Simulation summary

cupromolybdite (Mo₂Cu₃O₉) by DFT-r2SCAN => distance to the convex hull 10 meV atom⁻¹, E_coh per atom 4.98 eV per atom, density ρ 4.51 g/cc
C19H20O (Cmc21) by r²SCAN+rVV10 => distance to the convex hull 128 meV atom⁻¹, E_coh per atom 5.00 eV per atom, density ρ 1.23 g/cc